Simulation summary

We ran BLYP on cubic LuIn3 (111) (Pm-3m) (7.8 Å film) (remark: doubtful: it includes the strain energy of another functional's geometry) and found that its specific surface energy is 0.30 J/m2.
We ran PET-OMat-S (machine-learned potential) on the (11-20) surface of AlBNSb (R3m) (5.1 Å film) and found that its specific surface energy is 0.56 J/m2.